Calculated properties

PdRh₂Ga₃ (P4/mmm) by DFT (PBEsol) => D(E) averaged from about 0.2 eV below to about 0.2 eV above EF 0.373 states/eV per atom, directionally averaged bare plasma frequency 5.067 eV, ħω_p,ab 4.535 eV, unscreened plasma frequency along c 5.990 eV, ρ0λ averaged over transport directions 13.99 10⁻¹⁶ Ω m², in-plane ρλ product 16.45 10⁻¹⁶ Ω m²
La3In2Ga (P-3m1) by DFT-LDA => D(E) averaged from about 0.2 eV below to about 0.2 eV above EF 0.670 states/eV per atom
RhSn (P6₃/mmc), lattice parameters set to RhBi values by r2SCAN meta-GGA => D(E) averaged from about 0.2 eV below to about 0.2 eV above EF 0.428 states/eV per atom, average band velocity magnitude at EF 7.115 10⁵ m/s
Ba₂TaSnO₆ (P4/mmm) by HSE06 hybrid DFT => D(E) averaged from about 0.2 eV below to about 0.2 eV above EF 0.077 states/eV per atom